| formula | functional | remark | 0 K thermochemical threshold energy [eV] |
|---|---|---|---|
| fragmentation of an isolated SiCl2(OH)2 molecule into SiCl2(OH)⁻ and OH upon electron attachment | r2SCAN-D4//ωB97X-D3(BJ) | not checked against measurements | 3.08 |